Simulation summary

A neutral Sn antisite on the In site in Y3RhPd2In2Sn (Cm, No. 8) (27-atom cell) was studied in DFT (LDA), where its near-Fermi-level density of states (DOS, window half-width ≈ 0.4 eV) equals 0.624 states/eV per atom.
Within r²SCAN+SOC, MgAg3ZnGa (P21/m, No. 11) is found to have a near-Fermi-level density of states (DOS, window half-width ≈ 0.4 eV) of 0.262 states/eV per atom.
Within hybrid DFT (HSE06), Nb incorporated on the Zr sublattice in Zr6C2N (P-31m, No. 162) (1 in 18) (remark: doubtful: the cells may differ in a second way, such as a distortion that only some of them made, so their differences needn't come from the stated change) is found to have a near-Fermi-level density of states (DOS, window half-width ≈ 0.4 eV) of 0.536 states/eV per atom.
Within DFT (r2SCAN), MgSc2Sn2 (P4/mbm, No. 127) is found to have a near-Fermi-level density of states (DOS, window half-width ≈ 0.4 eV) of 0.451 states/eV per atom.